Crystal; Symmetry; Method; Result
gahnite (ZnAl2O4); -; a calculation of effective masses (r2SCAN on HSE06's structure, without spin-orbit coupling); "⟨mh*⟩ (r²SCAN) 1.84 m0; m*_DOS,e 0.37 m0; m*e along the lightest axis 0.38 m0; effective electron mass mn* in the direction of largest mass 0.38 m0; energy separation to the next conduction band at the CBM 3.42 eV; hole DOS mass 7.91 m0"
Ir2AlGe2; P-3m1, trigonal; DFT-PBEsol; net spin moment 0.00 μB per atom